Calculated properties

## La1 S3 Zn2 (#164)
PBEsol results
elastic stiffness constant C33: 157.4 GPa
elastic stiffness constant C44: 38.01 GPa
Poisson's ratio (Hill): 0.317
longitudinal sound velocity vl (polycrystalline): 4.866 km/s
S-wave velocity of the polycrystalline material: 2.518 km/s
Debye temperature ΘD from the average sound velocity: 316.4 K

## Cd1 I4 Na2 (#121)
PBEsol results
remark: doubtful: it relaxed to a cell whose proportions differ from the given one's by over 8%
average electronic part of the relative permittivity: 3.079
mean long-wavelength refractive index: 1.755
birefringence Δn (ne − no): -0.030

## Al1 Y3 (#221)
PET-OMat-S (machine-learned potential) results
formation energy: -0.19 eV/atom

## Al1 N1 Si1 Ti1 (#186)
MACE-MPA-0 (machine-learned potential) results
remark: doubtful: it relaxed to a cell whose proportions differ from the given one's by over 8%
formation energy: -0.51 eV/atom

## ordered In0.5Ga0.5Se (#156), at 1 GPa
HSE06+D3 results
theoretical direct band gap: 1.282 eV

## Ag1 K1 N2 S6 (#160)
r2SCAN+SOC results
electronic density of states near the Fermi level (within about 0.4 eV): 0.350 states/eV per atom

## SrHfO3 (R-3)
r2SCAN results
formation energy: -3.57 eV/atom
experimental value: SrHfO3 (monoclinic): formation enthalpy = -1783.6 kJ/mol (298 K)

## Li1 Lu1 S1 Se1 (#166)
TASK results
theoretical direct band gap: 4.017 eV

## Se3 Sn1 Te1 Zr1 (#156), on the lattice of ZrTiSe3Te
rVV10 results
minimum optical phonon frequency ω_min at the Γ point (imaginary modes negative): 24.70 cm-1

## Cu2 S2 Si1 Te1 (#44), at 12 GPa
r2SCAN results
lattice parameter a: 3.745 Å
unit cell dimension b: 10.80 Å
c lattice constant: 5.296 Å
density ρ: 5.378 g/cm3
mean distance to the closest neighbouring atom: 2.185 Å
smallest first-neighbour distance of sulfur: 2.079 Å

## Al2 Bi1 In1 P2 (#119)
r2SCAN results
mh* (harmonic average over directions): 0.172 m_e

## LaRu2Al2 (I4/mmm)
rMS-RPBEl results
electronic density of states near the Fermi level (within about 0.2 eV): 0.532 states/eV per atom

## F1 H2 Na3 (#164)
PBEsol results
elastic stiffness constant C13: 14.87 GPa
elastic stiffness constant C33: 61.88 GPa
elastic stiffness constant C44: 22.41 GPa
Poisson's ratio (Hill): 0.197
longitudinal sound velocity vl (polycrystalline): 5.726 km/s
S-wave velocity of the polycrystalline material: 3.518 km/s

## Al2 B2 Mg1 O7 (#155)
PBEsol results
total (electronic + ionic) dielectric constant: 5.4

## ordered Ta5Si0.5Ge0.5 (#12)
PBEsol results
mean atomic volume: 17.0 Å³/atom

## WO3 (P21/c)
r2SCAN results
formation energy: -2.31 eV/atom
experimental value: WO3 (monoclinic, P21/c): formation enthalpy = -842.7 kJ/mol (298 K)